{"compound": "an adlayer of atomic Al on Ir(211)", "system": "1.09 nm² cell", "method": "rev-vdW-DF2", "remark": "not checked against measurements", "E_form per adsorbate (mean, 0.9 nm⁻², μ_Al = bulk Al) [eV]": -2.32, "E_form per adsorbate (mean, 3.7 nm⁻², μ_Al = bulk Al) [eV]": -2.23, "E_form per adsorbate (mean, 5.5 nm⁻², μ_Al = bulk Al) [eV]": -2.08, "E_form per adsorbate (mean, 7.3 nm⁻², μ_Al = bulk Al) [eV]": -1.92, "E_form per adsorbate (mean, 11.0 nm⁻², μ_Al = bulk Al) [eV]": -1.72, "E_form per adsorbate (mean, 14.6 nm⁻², μ_Al = bulk Al) [eV]": -1.26}
{"compound": "adlayer of RhCp on Rh(111)", "system": "A = 1.57 nm²", "method": "RPBE//rev-vdW-DF2", "remark": "not checked against measurements", "average formation energy per adsorbate at a coverage of 5.7 nm⁻², relative to bulk Rh and gas-phase CH4 and H2 [eV]": 7.86}
{"compound": "atomic chlorine overlayer on the Ni/Si-terminated (010) surface of NiSi (b < a < c setting)", "system": "A = 1.16 nm²", "method": "RPBE//rev-vdW-DF2", "remark": "not checked against measurements; at best metastable in rev-vdW-DF2", "integral formation energy per adsorbate at 13.9 nm⁻², referred to gaseous Cl2 [eV]": -0.51}
{"compound": "adlayer of NiCp on Ni(111)", "system": "A = 1.32 nm²", "method": "rev-vdW-DF2", "remark": "not checked against measurements", "average formation energy per adsorbate at a coverage of 0.8 nm⁻², relative to bulk Ni and gas-phase CH4 and H2 [eV]": 5.18, "average formation energy per adsorbate at a coverage of 1.5 nm⁻², relative to bulk Ni and gas-phase CH4 and H2 [eV]": 5.10, "average formation energy per adsorbate at a coverage of 3.0 nm⁻², relative to bulk Ni and gas-phase CH4 and H2 [eV]": 5.14, "average formation energy per adsorbate at a coverage of 3.8 nm⁻², relative to bulk Ni and gas-phase CH4 and H2 [eV]": 5.44, "average formation energy per adsorbate at a coverage of 4.5 nm⁻², relative to bulk Ni and gas-phase CH4 and H2 [eV]": 5.67, "average formation energy per adsorbate at a coverage of 5.3 nm⁻², relative to bulk Ni and gas-phase CH4 and H2 [eV]": 5.94}
{"compound": "W(110) slab with an OH adsorbate layer", "system": "A = 1.14 nm²", "method": "r²SCAN+rVV10//rev-vdW-DF2", "average formation energy per adsorbate at a coverage of 0.9 nm⁻², relative to gas-phase H2O and H2 [eV]": -1.49, "average formation energy per adsorbate at a coverage of 3.5 nm⁻², relative to gas-phase H2O and H2 [eV]": -1.46, "average formation energy per adsorbate at a coverage of 5.3 nm⁻², relative to gas-phase H2O and H2 [eV]": -1.44, "average formation energy per adsorbate at a coverage of 7.0 nm⁻², relative to gas-phase H2O and H2 [eV]": -1.43, "average formation energy per adsorbate at a coverage of 8.8 nm⁻², relative to gas-phase H2O and H2 [eV]": -1.42, "average formation energy per adsorbate at a coverage of 10.5 nm⁻², relative to gas-phase H2O and H2 [eV]": -1.42}
{"compound": "an adlayer of SiH3 on Ru(0001)", "system": "1.02 nm² cell", "method": "optB88-vdW//rev-vdW-DF2", "remark": "a forced packing, past saturation", "average formation energy per adsorbate at a coverage of 7.9 nm⁻², relative to gas-phase SiH4 and H2 [eV]": -1.45}
{"compound": "adsorbed P atoms on the Ni-terminated δ-Ni2Si(100) facet (b < a < c setting)", "system": "A = 1.05 nm²", "method": "r²SCAN+rVV10//rev-vdW-DF2", "remark": "not checked against measurements; the surface itself rearranges", "average formation energy per adsorbate at a coverage of 11.5 nm⁻², relative to gas-phase PH3 and H2 [eV]": -0.76}
{"compound": "layer of CH3O adsorbed on the silicon-terminated (021) face of ZrSi2 (indexed with c < a < b)", "system": "A = 0.92 nm²", "method": "optB88-vdW//rev-vdW-DF2", "remark": "not checked against measurements; the surface itself rearranges; lies above a mixture of thinner and denser layers in rev-vdW-DF2", "adsorbate formation energy, averaged over all adsorbates at 4.4/nm², with respect to CH4(g), H2O(g) and H2(g) [eV]": -0.34}
{"compound": "layer of SiH adsorbed on the silicon-terminated (10-11) face of hexagonal-phase MoSi2", "system": "A = 1.07 nm²", "method": "RPBE//rev-vdW-DF2", "remark": "not checked against measurements", "average formation energy per adsorbate at a coverage of 0.9 nm⁻², relative to gas-phase SiH4 and H2 [eV]": -0.58, "average formation energy per adsorbate at a coverage of 3.7 nm⁻², relative to gas-phase SiH4 and H2 [eV]": -0.47, "average formation energy per adsorbate at a coverage of 5.6 nm⁻², relative to gas-phase SiH4 and H2 [eV]": -0.32, "average formation energy per adsorbate at a coverage of 7.5 nm⁻², relative to gas-phase SiH4 and H2 [eV]": -0.19, "average formation energy per adsorbate at a coverage of 9.4 nm⁻², relative to gas-phase SiH4 and H2 [eV]": -0.08, "average formation energy per adsorbate at a coverage of 11.2 nm⁻², relative to gas-phase SiH4 and H2 [eV]": 0.01}
{"compound": "O/Al3Ta(110) adlayer system with atomic O on the Al termination", "system": "A = 1.4 nm²", "method": "r²SCAN+rVV10//rev-vdW-DF2", "remark": "not checked against measurements; the surface itself rearranges; lies above a mixture of thinner and denser layers in rev-vdW-DF2", "integral formation energy per adsorbate at 12.9 nm⁻², referred to gaseous O2 [eV]": -4.22}
{"compound": "atomic H overlayer on the Si-terminated (112) plane of WSi2 with tetragonal crystal structure", "system": "A = 1.24 nm²", "method": "optB88-vdW//rev-vdW-DF2", "remark": "not checked against measurements; the surface itself rearranges; may be far too high, as forms that rebuild the surface were set aside", "integral formation energy per adsorbate at 23.3 nm⁻², referred to gaseous H2 [eV]": -0.05}
{"compound": "an adlayer of NH on Si-terminated NiSi2(111)", "system": "1.15 nm² cell", "method": "optB88-vdW//rev-vdW-DF2", "remark": "not checked against measurements", "average formation energy per adsorbate at a coverage of 0.9 nm⁻², relative to gas-phase NH3 and H2 [eV]": 0.28}
{"compound": "adlayer of Cp on Si-terminated TaSi2(10-12)", "system": "A = 2.04 nm²", "method": "r²SCAN+rVV10//rev-vdW-DF2", "remark": "not checked against measurements", "average formation energy per adsorbate at a coverage of 3.9 nm⁻², relative to gas-phase CH4 and H2 [eV]": 6.31, "average formation energy per adsorbate at a coverage of 4.9 nm⁻², relative to gas-phase CH4 and H2 [eV]": 6.49}
{"compound": "adlayer of atomic Ru on Ru/Si-terminated CsCl-type RuSi(110)", "system": "A = 0.97 nm²", "method": "optB88-vdW//rev-vdW-DF2", "remark": "not checked against measurements; lies above a mixture of thinner and denser layers in rev-vdW-DF2", "E_form per adsorbate (mean, 4.1 nm⁻², μ_Ru = bulk Ru) [eV]": 1.54, "E_form per adsorbate (mean, 6.2 nm⁻², μ_Ru = bulk Ru) [eV]": 1.32}
{"compound": "an adlayer of NH on Co/Si-terminated CoSi(100)", "system": "1.17 nm² cell", "method": "RPBE//rev-vdW-DF2", "remark": "not checked against measurements", "average formation energy per adsorbate at a coverage of 0.9 nm⁻², relative to gas-phase NH3 and H2 [eV]": 0.37, "average formation energy per adsorbate at a coverage of 3.4 nm⁻², relative to gas-phase NH3 and H2 [eV]": 0.49, "average formation energy per adsorbate at a coverage of 5.1 nm⁻², relative to gas-phase NH3 and H2 [eV]": 0.54, "average formation energy per adsorbate at a coverage of 6.8 nm⁻², relative to gas-phase NH3 and H2 [eV]": 0.59, "average formation energy per adsorbate at a coverage of 10.2 nm⁻², relative to gas-phase NH3 and H2 [eV]": 0.73}
{"compound": "an adlayer of SiF on Si-terminated PtSi(011) (axes b < a < c)", "system": "1.58 nm² cell", "method": "rev-vdW-DF2", "remark": "not checked against measurements; the surface itself rearranges; at best metastable in rev-vdW-DF2; a forced packing, past saturation", "adsorbate formation energy, averaged over all adsorbates at 12.7/nm², with respect to HF(g), SiH4(g) and H2(g) [eV]": -0.99}
{"compound": "nitrogen adlayer on TiN(100) with mixed N/Ti termination", "system": "A = 1.07 nm²", "method": "RPBE//rev-vdW-DF2", "remark": "not checked against measurements", "integral formation energy per adsorbate at 0.9 nm⁻², referred to gaseous N2 [eV]": 1.40}
{"compound": "an adlayer of (CH3)3CN on Si-terminated Mo5Si3(110)", "system": "1.68 nm² cell", "method": "r²SCAN+rVV10//rev-vdW-DF2", "remark": "not checked against measurements", "adsorbate formation energy, averaged over all adsorbates at 0.6/nm², with respect to CH4(g), NH3(g) and H2(g) [eV]": 1.76, "adsorbate formation energy, averaged over all adsorbates at 1.2/nm², with respect to CH4(g), NH3(g) and H2(g) [eV]": 1.76, "adsorbate formation energy, averaged over all adsorbates at 1.8/nm², with respect to CH4(g), NH3(g) and H2(g) [eV]": 1.76, "adsorbate formation energy, averaged over all adsorbates at 2.4/nm², with respect to CH4(g), NH3(g) and H2(g) [eV]": 1.84, "adsorbate formation energy, averaged over all adsorbates at 3.0/nm², with respect to CH4(g), NH3(g) and H2(g) [eV]": 2.03, "adsorbate formation energy, averaged over all adsorbates at 3.6/nm², with respect to CH4(g), NH3(g) and H2(g) [eV]": 2.27}
{"compound": "an adlayer of TiCp on Si/Ti-terminated C54-TiSi2(131) (axes a < b < c)", "system": "1.11 nm² cell", "method": "optB88-vdW//rev-vdW-DF2", "remark": "not checked against measurements", "average formation energy per adsorbate at a coverage of 0.9 nm⁻², relative to bulk Ti and gas-phase CH4 and H2 [eV]": 3.39, "average formation energy per adsorbate at a coverage of 1.8 nm⁻², relative to bulk Ti and gas-phase CH4 and H2 [eV]": 3.35, "average formation energy per adsorbate at a coverage of 2.7 nm⁻², relative to bulk Ti and gas-phase CH4 and H2 [eV]": 3.32, "average formation energy per adsorbate at a coverage of 3.6 nm⁻², relative to bulk Ti and gas-phase CH4 and H2 [eV]": 3.57, "average formation energy per adsorbate at a coverage of 4.5 nm⁻², relative to bulk Ti and gas-phase CH4 and H2 [eV]": 4.03}
{"compound": "an adlayer of CH3C on Si-terminated CoSi2(111)", "system": "1.12 nm² cell", "method": "RPBE//rev-vdW-DF2", "remark": "not checked against measurements; the surface itself rearranges", "average formation energy per adsorbate at a coverage of 3.6 nm⁻², relative to gas-phase CH4 and H2 [eV]": 2.93, "average formation energy per adsorbate at a coverage of 5.4 nm⁻², relative to gas-phase CH4 and H2 [eV]": 2.99, "average formation energy per adsorbate at a coverage of 6.3 nm⁻², relative to gas-phase CH4 and H2 [eV]": 3.03, "average formation energy per adsorbate at a coverage of 7.2 nm⁻², relative to gas-phase CH4 and H2 [eV]": 3.07, "average formation energy per adsorbate at a coverage of 8.1 nm⁻², relative to gas-phase CH4 and H2 [eV]": 3.12}
{"compound": "CH3C adlayer on Si-terminated Mo3Si(110)", "system": "A = 1.35 nm²", "method": "r²SCAN+rVV10//rev-vdW-DF2", "remark": "not checked against measurements", "average formation energy per adsorbate at a coverage of 9.6 nm⁻², relative to gas-phase CH4 and H2 [eV]": 2.50, "average formation energy per adsorbate at a coverage of 10.3 nm⁻², relative to gas-phase CH4 and H2 [eV]": 2.65, "average formation energy per adsorbate at a coverage of 11.8 nm⁻², relative to gas-phase CH4 and H2 [eV]": 2.92}
{"compound": "an adlayer of atomic P on Cu(111)", "system": "0.9 nm² cell", "method": "r²SCAN+rVV10//rev-vdW-DF2", "average formation energy per adsorbate at a coverage of 1.1 nm⁻², relative to gas-phase PH3 and H2 [eV]": -0.63, "average formation energy per adsorbate at a coverage of 4.4 nm⁻², relative to gas-phase PH3 and H2 [eV]": -0.78, "average formation energy per adsorbate at a coverage of 6.7 nm⁻², relative to gas-phase PH3 and H2 [eV]": -0.74, "average formation energy per adsorbate at a coverage of 8.9 nm⁻², relative to gas-phase PH3 and H2 [eV]": -0.74, "average formation energy per adsorbate at a coverage of 11.1 nm⁻², relative to gas-phase PH3 and H2 [eV]": -0.67, "average formation energy per adsorbate at a coverage of 13.3 nm⁻², relative to gas-phase PH3 and H2 [eV]": -0.62}
{"compound": "layer of C adatoms on the Mo/N-terminated β-Mo2N(001) surface", "system": "A = 1.08 nm²", "method": "optB88-vdW//rev-vdW-DF2", "remark": "not checked against measurements", "average formation energy per adsorbate at a coverage of 0.9 nm⁻², relative to gas-phase CH4 and H2 [eV]": 0.62, "average formation energy per adsorbate at a coverage of 3.7 nm⁻², relative to gas-phase CH4 and H2 [eV]": 0.72, "average formation energy per adsorbate at a coverage of 5.6 nm⁻², relative to gas-phase CH4 and H2 [eV]": 0.90}
{"compound": "an adlayer of CN on Al-terminated γ-TiAl(110)", "system": "1.37 nm² cell", "method": "RPBE//rev-vdW-DF2", "remark": "not checked against measurements", "adsorbate formation energy, averaged over all adsorbates at 0.7/nm², with respect to CH4(g), NH3(g) and H2(g) [eV]": 2.17, "adsorbate formation energy, averaged over all adsorbates at 2.9/nm², with respect to CH4(g), NH3(g) and H2(g) [eV]": 2.03}